With r²SCAN, we obtain for the Be_Ga defect in monoclinic gallium oxide (most favourable atomic arrangement for each defect charge) (remark: not checked against measurements) a (0/1-) charge transition level above the VBM of 0.40 eV, a pressure dependence of the (0/-1) level above EV, d(ET − EV)/dP of 0 meV/GPa and a pressure coefficient of the depth of the (0/-1) charge transition level below the conduction band edge of 45 meV/GPa.